Computed values

Within transition-state theory on optB88-vdW//r2SCAN+rVV10 (no better than guessing on published processes), the initial uptake of bis(cyclopentadienyl)ruthenium after the inhibitor aniline (100 Pa; a layer with a one-molecule gap in each cell wherever it stays) on pristine Ru(0001) compared to a-SiO2 with a surface OH density of 4.1 per nm² (gas-phase precursor at a pressure of 10 Pa) (remark: r2SCAN+rVV10 missed its lab check on sticking probabilities; first steps on ideal surfaces, not a film's selectivity; one patch of a glass that a learned potential made; the slab has a lower form; this approach missed its lab check on selectivity; uptake on Ru(0001) may be too high) is found to have a log10(R_Ru(0001)/R_SiO2) for uptake at 150 °C of 14.4, a log10(R_Ru(0001)/R_SiO2) for uptake at 250 °C of 11.6 and a log10(R_Ru(0001)/R_SiO2) for uptake at 350 °C of 9.7.